Computed values

[rev-vdW-DF2] AlCpI2 adsorbed on Al/Ir-terminated IrAl(110) (remark: some starts fell apart, so it may be short-lived): d_Al–C of the adsorbed species = 2.12 angstrom, r_max(Al–I), adsorbate-internal bonds = 2.75 angstrom
[rev-vdW-DF2] Al(CH2CHCH2)I2 adsorbed on Al/Rh-terminated RhAl(110) (remark: some starts fell apart, so it may be short-lived): d_Al–C of the adsorbed species = 2.02 angstrom, r_max(Al–I), adsorbate-internal bonds = 2.92 angstrom